Computed values

When the (121) surface of CrThS3 (space group Pnma) is calculated with r²SCAN+rVV10, the E_surf is 1.0 J m-2.

When Ru3Cr(0001) (space group P6_3/mmc) is calculated with r²SCAN, the E_surf is 2.5 J m-2.

We ran r²SCAN on FeNa3As2(141) (space group Ibam) and found that its E_surf is 0.5 J m-2.

When RhInF6(02-21) (space group R-3) is calculated with r²SCAN (remark: perhaps lowered by a distortion), the E_surf is 0.8 J m-2.

When the (10-2) surface of Bi3SbTe6 (space group P21/m) is calculated with r²SCAN+rVV10, the E_surf is 0.2 J m-2.

When CoFeSb(211) (space group F-43m) is calculated with r²SCAN, the E_surf is 1.5 J m-2.

When GaAuPdSc(111) (space group F-43m) is calculated with r²SCAN, the E_surf is 1.2 J m-2.

We ran r²SCAN+rVV10 on AlFeCu2Te4(001) (space group P-4m2) and found that its E_surf is 0.3 J m-2.

When ZnCo4Mo3Ge4(101) (space group I-42m) (without spin polarization) is calculated with r²SCAN+rVV10, the E_surf is 2.6 J m-2.

We ran r²SCAN on the (31-1) surface of Mo6Co5Si7 (space group C2/m) (no spin) and found that its E_surf is 2.5 J m-2.

When VTe2(110) (space group Pnnm) is calculated with r²SCAN+rVV10, the E_surf is 0.8 J m-2.

When Al3Mn(111) (space group I4/mmm) is calculated with r²SCAN, the E_surf is 1.1 J m-2.

When NiCrY2Si4(012) (space group Pmmn) is calculated with r²SCAN, the E_surf is 1.6 J m-2.

We ran r²SCAN on Al4PtRh3(112) (space group P4/mmm) and found that its E_surf is 1.6 J m-2.

When Ni3Co5(100) (space group Pm-3m) is calculated with r²SCAN, the E_surf is 2.5 J m-2.

We ran r²SCAN+rVV10 on Mn2Zn4Ba2As2Te5(101) (space group I-4m2) (remark: may be polar) and found that its E_surf is 0.7 J m-2.